m-hafnium dioxide, sulfur-fluorine pair (S_O–F_i), charge -1, on the O site with 3 Hf at 2.04 to 2.14 Å by r²SCAN (remark: such values missed their lab check, which had only other elements; the frozen core may make Hf's shifts 10 to 20% too large) => initial-state Hf 4f BE shift vs. pristine bulk (one atom, 2.0 Å from defect center) -0.34 eV, initial-state Hf 4f BE shift vs. pristine bulk (one atom, 2.1 Å from defect center) 0.18 eV, initial-state Hf 4f BE shift vs. pristine bulk (one atom, 2.5 Å from defect center) -0.18 eV, initial-state Hf 4f BE shift vs. pristine bulk (one atom, 3.6 Å from defect center) 0.13 eV, initial-state Hf 4f BE shift vs. pristine bulk (one atom, 3.7 Å from defect center) -0.12 eV